r2SCAN-D4//ωB97X-D3(BJ) gives the H⁻ + Ru(PF3)2⁺ ion-pair channel of gas-phase RuH(PF3)2 under electron impact (remark: not checked against measurements) a thermochemical threshold at 0 K of 9.32 eV. RPBE predicts that aluminium nitride (space group P6_3mc, no. 186) (wurtzite, [2-1-10] tension at a fixed hydrostatic pressure of 4 GPa, other stress components relaxed, stress and strain relative to the hydrostatic state) has a Cauchy stress at 1% tensile strain of 3.10 GPa, a Cauchy stress at 2.5% tensile strain of 7.47 GPa, a Cauchy stress at 5% tensile strain of 14.0 GPa, a Cauchy stress at 7.5% tensile strain of 19.7 GPa, a Cauchy stress at 10% tensile strain of 24.7 GPa and a Cauchy stress at 12.5% tensile strain of 28.7 GPa. HSE06 (partly with r2SCAN force constants) + T-matrix and Boltzmann transport predicts that a substitutional Au atom (Au_{Ge}) in diamond-cubic germanium (defect charge -1, carrier-phonon scattering not included) (remark: the same calculation in r2SCAN missed its lab check on dopants that give free carriers; rough, as its electronic state depends on the k-points; the force constants are rough) has a defect density threshold for 10% suppression of κ_ph at T = 300 K of 1.8e+18 cm^-3 and a defect density threshold for 50% suppression of κ_ph at T = 300 K of 4.1e+19 cm^-3. r2SCAN+rVV10 predicts that wurtzite-type GaN containing Hf at 18.8% of cation sites and charge-balancing cation vacancies at 6.25% of cation sites (zero pressure, one Ga36Hf9N48 SQS) has an effective coordination of Ga atoms of 3.9, a d_mean(Ga), bond length of 1.948 Å, an effective coordination of Hf atoms of 4.0, a d_mean(Hf), bond length of 2.050 Å, an effective coordination of N atoms of 3.7 and a d_mean(N), bond length of 1.965 Å. r2SCAN predicts that an O atom (bonded to 2 Ga and 2 Zn; 2.79 Å from the defect) at an O vacancy holding one H (charge -1; as H on metal; the missing O was bonded to 3 Ga; nearest metals Ga at 1.8 Å, Ga at 1.9 Å, Ga at 2.3 Å, Zn at 3.1 Å and Zn at 3.2 Å) in Ga-Zn-O in the amorphous phase (Ga:Zn at. ratio 1:1) (remark: such values missed their lab check; a learned potential made the glass; metals trap two of the electrons, and in HSE06 such forms are almost never as stable as charge +1) has a ¹⁷O NMR quadrupolar coupling parameter C_Q of -2.46 MHz and an asymmetry parameter of the nuclear quadrupole interaction of 0.39. optB86b-vdW predicts that a parallel bilayer of ZrS2 on H-MoTe2 in AbA CaB stacking (stacking order: bottom → top, anions: uppercase, in-plane lattices: strained to match) (remark: not checked against measurements; rough, as the gap is nearly or fully closed) has a valence-band maximum (VBM) vs. vacuum above the slab of -5.544 eV and a conduction-band minimum (CBM) measured from the upper-surface vacuum level of -5.584 eV. B2GP-PLYP-D3(BJ)//ωB97X-D3(BJ) gives the gas-phase dissociative electron attachment e⁻ + SnPhCl3 → SnCl3⁻ + Ph (remark: not checked against measurements) a thermochemical threshold at 0 K of -0.76 eV. transition-state theory on optB88-vdW//r2SCAN+rVV10 gives the reaction HfCp(NMe2)3 → C11H22HfN3* + H* (by C-H scission; HfCp(NMe2)3 = (cyclopentadienyl)tris(dimethylamido)hafnium) at a full inhibitor layer of ethanol (bound by EtOH → C2H5O* + ½ H2; 6.7 per nm²), less one molecule per cell, on pristine W(110) (cell footprint 1.48 nm², gas pressure set to 10 Pa) (remark: not checked against measurements; the inhibitors move aside, over an unknown barrier; the reference layer relaxed to a lower form; with estimated vibrations) a log10 of the reaction probability per surface collision at 250 °C of -24.7. PBEsol gives polar Pca2₁ ZrO2 with cation-site Ta and anion-site N fractions of 3.12% and 1.56% respectively (zero pressure, one Zr31TaO63N SQS) a mean static relative permittivity at constant strain of 26.7, a static k value along the long a-axis at fixed strain of 22.8, a low-frequency dielectric constant along [010], clamped cell of 29.2 and a static dielectric tensor component ε_33 at fixed strain, with 3 along the polar axis c of 28.1. B2GP-PLYP-D3(BJ)//ωB97X-D3(BJ) gives gas-phase NH2⁺ formation via e⁻ + IrCl(NH2) → IrCl + NH2⁺ + 2e⁻ (remark: not checked against measurements; a ground state's spin is unsure; spin-contaminated) a thermochemical threshold at 0 K of 14.50 eV. transition-state theory on rev-vdW-DF2//r2SCAN+rVV10 (no better than guessing on published processes) gives the initial uptake of (benzene)(1,3-cyclohexadiene)ruthenium after the inhibitor acetylacetone (enol) (100 Pa; a layer with a one-molecule gap in each cell wherever it stays) on bare Ru(0001) versus amorphous SiO2 with 4.1 OH per nm² (precursor at 10 Pa) (remark: this method missed its lab check on sticking probabilities; first steps on ideal surfaces, not a film's selectivity; one patch of a glass that a learned potential made; the limits are for a further step that takes 1 s or no time; the slab has a lower form; this approach missed its lab check on selectivity; uptake on Ru(0001) is rough; uptake on SiO2 may be too low) a lower limit of log_10[R_uptake(Ru(0001))/R_uptake(SiO2)] at 150 °C of -1.7, a lower limit of log_10[R_uptake(Ru(0001))/R_uptake(SiO2)] at 250 °C of -3.2, a lower limit of log_10[R_uptake(Ru(0001))/R_uptake(SiO2)] at 350 °C of -2.6, an upper limit of log10 of the uptake rate on Ru(0001) over that on SiO2 at 150 °C of 6.0, an upper limit of log10 of the uptake rate on Ru(0001) over that on SiO2 at 250 °C of 8.6 and an upper limit of log10 of the uptake rate on Ru(0001) over that on SiO2 at 350 °C of 10.3. r2SCAN on HSE06 geometries gives a W–vacancy defect pair (W_{In}–V_{In}) in indium gallium zinc oxide (space group P2/m, no. 10) (Ga and Zn ordered in rows, charge +1, spin 1/2, on the In site with 6 O at a mean 2.19 Å and the In site with 6 O at a mean 2.19 Å, about C1 symmetry, nucleus: In with 6 O at 2.14 to 2.22 Å, 5.06 Å from the atom with the most spin) a spin density integrated over the atom's Voronoi cell of 0.000 electrons. B2GP-PLYP-D3(BJ)//ωB97X-D3(BJ) gives the I⁻ + TaOI⁺ ion-pair channel of gas-phase TaOI2 under electron impact (remark: not checked against measurements) a thermochemical threshold at 0 K of 8.57 eV. ωB97M-V//r2SCAN+rVV10 predicts that HF adsorbed on GaN(0001), with H on three in four of the top Ga atoms (molecular adsorption, coverage 0.95 nm⁻²) (remark: not checked against measurements; the slab has an unscreened polarization field) has an adsorption energy (negative if bound) of -0.77 eV. HSE06 predicts that a Fe substitutional on Al (Fe_{Al}) in zincblende aluminum monophosphide (space group F-43m, no. 216) (remark: this method missed its lab check on levels) has an emission FWHM at 300 K for hole capture in charge state -1 of 0.24 eV. PBEsol ΔSCF on r2SCAN geometries predicts that a Zn substitutional on Al (Zn_{Al}) in α-aluminum(III) oxide (space group R-3c, no. 167) (charge -1, atom: Al with 6 O at 1.90 to 1.92 Å, 2.7 Å from the defect) (remark: such values missed their lab check, which had only other elements) has an Al 2p core-level binding energy shift from the defect-free crystal of -0.62 eV.